Simulation summary

When MgV2O6 [C2/m] (at 16 GPa) is calculated with r²SCAN, the calculated electronic band gap is 2.78 eV.

We ran r2SCAN+rVV10 on Zr3Te4 [R-3m] and found that its DOS near E<sub>F</sub> (about ±0.2 eV) is 0.642 states/eV per atom.

When cesium nitrate [R32] is calculated with HSE06, the calculated electronic band gap is 5.12 eV.

We ran GGA-PBEsol on K<sub>2</sub>O<sub>4</sub>RbRe [I-4] (at 10 GPa) and found that its static dielectric constant is 6.5.